Within rev-vdW-DF2, MoO$_2$Br$_2$(ads) → MoO$_2$Br(ads) + Br(ads) on Mo(321) at an O precoverage of 10.8 nm⁻² (supercell area of 1.11 nm²) (remark: this method missed its lab check on clean surfaces' barriers; the layer rearranges into a higher form than its reference, and a lower one may exist) is found to have an activation energy (E$_a$) relative to the adsorbed reactant state of 0.55 eV and an energy of the activated complex relative to the reactant in the gas phase of -2.86 eV.
the reaction H$_2$* → 2 H* on Ru(0001) precovered with 2.5 MeCp per nm² (supercell area of 1.59 nm²) was studied in optB88-vdW//rev-vdW-DF2 (remark: the same calculation in rev-vdW-DF2 missed its lab check on clean surfaces' barriers; an adsorbed state may be short-lived), where its activation energy (E$_a$) relative to the adsorbed reactant state equals 0.01 eV.